Simulation summary

Task: estimate the transition-state theory on rev-vdW-DF2//r²SCAN+rVV10 result for (cyclopentadienyl)tris(dimethylamido)hafnium adsorbed on a full inhibitor layer of hexafluoroacetylacetone (enol) (bound by Hhfac + NH2* → C5HO2F6* + NH3; 1.7 per nm²) on amorphous Si<sub>3</sub>N<sub>4</sub>, surface groups: 4.3 NH<sub>2</sub>/nm² + 4.3 NH/nm² (supercell area 1.16 nm², p<sub>gas</sub> = 10 Pa) (remark: not checked against measurements; one patch of a glass that a learned potential made; the slab has a lower form; with estimated vibrations).
Answer: log10 θ<sub>eq</sub> of the intact molecule at 250 °C, neglecting reactions -10.5

Task: estimate the r²SCAN result for manganese replacing gallium (MnGa) in GaN (lowest formation energy configuration for each q) (remark: not checked against measurements).
Answer: lowest eigenvalue of the elastic dipole tensor in charge state 0 (positive for lattice expansion) -2.7 eV, median of the three elastic dipole tensor eigenvalues for the defect with charge 0 (positive when the crystal tends to expand) 2.9 eV and highest principal component of the elastic dipole tensor, P<sub>max</sub> (charge state 0, positive for expansion of the host) 4.4 eV

Task: estimate the BEEF-vdW on rescaled rev-vdW-DF2 geometries result for Sn in place of one Co atom 3.0 Å below the Co/Si-terminated CoSi(100) surface (remark: the same calculation in rev-vdW-DF2 missed its lab check on pure metals; metastable, as a structure with a displaced host atom lies over 1 eV lower).
Answer: seg. energy (ref. like site at depth 4.3 Å, negative favors this site) -0.71 eV

Q: What does transition-state theory on rev-vdW-DF2//r²SCAN+rVV10 give for Hf(NO3)4 adsorbed on a full inhibitor layer of acetylacetone (enol) (bound by Hacac → C5H7O2* + ½ H2; 2.7 per nm²), less one molecule per cell, on clean Cu(111) (supercell area 1.48 nm², p<sub>gas</sub> = 10 Pa) (remark: not checked against measurements; with estimated vibrations)?
A: The log10 θ<sub>eq</sub> of the intact molecule at 250 °C, neglecting reactions is -0.8.

Q: What does r²SCAN give for Mg<sub>2</sub>TiIr<sub>5</sub>B<sub>2</sub> [P4/mbm] (after r2SCAN structural relaxation)?
A: The a-axis ρ₀λ figure of merit in the constant-mean-free-path approximation is 29.9 ×10⁻¹⁶ Ω m², the ρλ along the c axis at constant λ is 13.9 ×10⁻¹⁶ Ω m² and the ρ×λ figure of merit (constant mean free path, from the isotropic average of the conductivity tensor) is 21.6 ×10⁻¹⁶ Ω m².

Task: estimate the LDA on r²SCAN+rVV10 geometries result for an isolated slab with 12 metal-atom layers built from bulk antipolar Pbca Hf<sub>0.5</sub>Zr<sub>0.5</sub>O<sub>2</sub> in the (100) orientation (clean slab, Hf and Zr on alternating planes, indexed to a 10.0 × 5.2 × 5.1 Å bulk cell) (remark: not checked against measurements).
Answer: surface formation energy (mean of both faces) 2.04 J m⁻², relative energy with the bulk monoclinic (P21/c) phase set to zero 308.9 meV per cation, polymorph energy of the bulk from which the slab was cut, measured from the monoclinic (P21/c) bulk 26.8 meV per cation and vacuum-level difference ΔE<sub>vac</sub> between the two sides (absolute value) 0.00 eV

Task: estimate the PBE0-D3(BJ)//ωB97X-D3(BJ) result for the gas-phase dissociative ionization e⁻ + IrCp(NH3) → Ir(NH3) + Cp⁺ + 2 e⁻ (remark: not checked against measurements).
Answer: 0 K thermochemical threshold energy 11.81 eV

Q: What does r²SCAN give for an Al(N)3 dangling-bond defect near the interfaces of Si<sub>3</sub>N<sub>4</sub> with the polar faces of Al<sub>0.25</sub>Ga<sub>0.75</sub>N (0.7 Å into the Al0.25Ga0.75N from interface 1, the metal face, (0001), of Al0.25Ga0.75N against Si3N4, total charge 0, reaction: Al• + H2 → Al-H + H) (remark: one path at one site in one model; the H2 is bound to the site; the released atom ends up bonded, not free; only H's modes are counted; not checked against measurements)?
A: The ZPE correction to the forward barrier (H) is -0.041 eV, the zero-point energy contribution to the forward reaction barrier for deuterium is -0.029 eV, the zero-point energy correction to the reverse barrier for hydrogen is -0.202 eV, the ZPVE correction to the reverse reaction barrier with D is -0.143 eV, the ΔZPE of reaction for H is 0.161 eV and the zero-point vibrational energy (ZPVE) correction to the energy of reaction, deuterium case is 0.114 eV.